DFT results

formula  symmetry  method  remark  result
Ag2 O5 Si2  Pbcn, orthorhombic  r2SCAN+SOC  -  intrinsic Seebeck coefficient at 900 K with DOS scattering -913 μV/K
BeCdSn2P4  I-4  HSE06+SOC  -  intrinsic Seebeck coefficient at 900 K with DOS scattering -407 μV/K
Cu1 In1 S3 Sr1  P21/m, monoclinic  r2SCAN+SOC  The undoped crystal's own electrons and holes change the coefficient by 10 μV/K or more up to 10¹⁸ per cm³ at 900 K, and the second set's often at heavier doping and lower temperature too. Those values hang on the gap, and on giving electrons and holes the same relaxation time. r2SCAN usually makes a gap too narrow. HSE06 gives these bands a gap of 1.67 eV  intrinsic Seebeck coefficient at 600 K with DOS scattering -761 μV/K; intrinsic Seebeck coefficient at 900 K with DOS scattering -471 μV/K
ZrSeS  P3m1  r2SCAN+SOC  The undoped crystal's own electrons and holes change the coefficient by 10 μV/K or more up to 10¹⁹ per cm³ at 900 K, and the second set's often at heavier doping and lower temperature too. Those values hang on the gap, and on giving electrons and holes the same relaxation time. r2SCAN usually makes a gap too narrow. HSE06 gives these bands a gap of 1.19 eV  intrinsic Seebeck coefficient at 600 K with DOS scattering 411 μV/K; intrinsic Seebeck coefficient at 900 K with DOS scattering 259 μV/K
Ag2 Mg1 Se4 Sn1  I-42m, tetragonal  r2SCAN+SOC  The undoped crystal's own electrons and holes change the coefficient by 10 μV/K or more up to 10¹⁸ per cm³ at 600 K and up to 10¹⁹ at 900 K, and the second set's often at heavier doping and lower temperature too. Those values, of which some even have their sign reversed, hang on the gap, and on giving electrons and holes the same relaxation time. r2SCAN usually makes a gap too narrow. HSE06 gives these bands a gap of 0.97 eV  intrinsic Seebeck coefficient at 300 K with DOS scattering -720 μV/K; intrinsic Seebeck coefficient at 600 K with DOS scattering -350 μV/K; intrinsic Seebeck coefficient at 900 K with DOS scattering -222 μV/K
Ba2 Mg2 P3  C2/m, monoclinic  r2SCAN+SOC  The undoped crystal's own electrons and holes change the coefficient by 10 μV/K or more up to 10¹⁸ per cm³ at 600 K and up to 10¹⁹ at 900 K, and the second set's often at heavier doping and lower temperature too. Those values, of which some even have their sign reversed, hang on the gap, and on giving electrons and holes the same relaxation time. r2SCAN usually makes a gap too narrow. HSE06 gives these bands a gap of 0.94 eV  intrinsic Seebeck coefficient at 300 K with DOS scattering -245 μV/K; intrinsic Seebeck coefficient at 600 K with DOS scattering -202 μV/K; intrinsic Seebeck coefficient at 900 K with DOS scattering -174 μV/K
SnP2Se3S3  R3  HSE06+SOC  -  intrinsic Seebeck coefficient at 900 K with DOS scattering -768 μV/K
Mg1 Te5 Zn4  P3m1, trigonal  r2SCAN+SOC  -  intrinsic Seebeck coefficient at 900 K with DOS scattering -848 μV/K
As1 Ga1 O1 Sr1  P63mc, hexagonal  r2SCAN+SOC  -  intrinsic Seebeck coefficient at 900 K with DOS scattering -850 μV/K
Cr1 Ga4  Im-3m, cubic  HSE06+SOC  -  intrinsic Seebeck coefficient at 300 K with DOS scattering -20 μV/K; intrinsic Seebeck coefficient at 600 K with DOS scattering -44 μV/K; intrinsic Seebeck coefficient at 900 K with DOS scattering -55 μV/K
As1 Ni1 Rh1  P4/nmm, tetragonal  HSE06+SOC  -  intrinsic Seebeck coefficient at 300 K with DOS scattering -4 μV/K; intrinsic Seebeck coefficient at 600 K with DOS scattering -6 μV/K; intrinsic Seebeck coefficient at 900 K with DOS scattering -9 μV/K
Cd3 Hg1 Se4  P-43m, cubic  r2SCAN+SOC  The undoped crystal's own electrons and holes change the coefficient by 10 μV/K or more up to 10¹⁸ per cm³ at 600 K and up to 10¹⁹ at 900 K, and the second set's often at heavier doping and lower temperature too. Those values, of which some even have their sign reversed, hang on the gap, and on giving electrons and holes the same relaxation time. r2SCAN usually makes a gap too narrow. HSE06 gives these bands a gap of 0.94 eV  intrinsic Seebeck coefficient at 300 K with DOS scattering -800 μV/K; intrinsic Seebeck coefficient at 600 K with DOS scattering -381 μV/K; intrinsic Seebeck coefficient at 900 K with DOS scattering -243 μV/K
Al1 As1 Cd1 Se1  R3m, rhombohedral  r2SCAN+SOC  -  intrinsic Seebeck coefficient at 900 K with DOS scattering -874 μV/K
BaLaAuTe3  Cmcm  r2SCAN+SOC  The undoped crystal's own electrons and holes change the coefficient by 10 μV/K or more up to 10¹⁸ per cm³ at 900 K, and the second set's often at heavier doping and lower temperature too. Those values hang on the gap, and on giving electrons and holes the same relaxation time. r2SCAN usually makes a gap too narrow. HSE06 gives these bands a gap of 1.17 eV  intrinsic Seebeck coefficient at 600 K with DOS scattering 471 μV/K; intrinsic Seebeck coefficient at 900 K with DOS scattering 224 μV/K
InAl2Sb3  Cc  HSE06+SOC  -  intrinsic Seebeck coefficient at 900 K with DOS scattering 175 μV/K
tetragonal LaBiOS2  -  r2SCAN+SOC  The undoped crystal's own electrons and holes change the coefficient by 10 μV/K or more up to 10¹⁸ per cm³ at 600 K and up to 10¹⁹ at 900 K, and the second set's often at heavier doping and lower temperature too. Those values, of which some even have their sign reversed, hang on the gap, and on giving electrons and holes the same relaxation time. r2SCAN usually makes a gap too narrow. HSE06 gives these bands a gap of 0.68 eV  intrinsic Seebeck coefficient at 300 K with DOS scattering -374 μV/K; intrinsic Seebeck coefficient at 600 K with DOS scattering -238 μV/K; intrinsic Seebeck coefficient at 900 K with DOS scattering -206 μV/K